DFT results

Within CCSD(T)//ωB97X-D3(BJ), gaseous CHFI (name: fluoroiodomethyl radical) is found to have an adiabatic ionization energy (AIE) of 8.06 eV.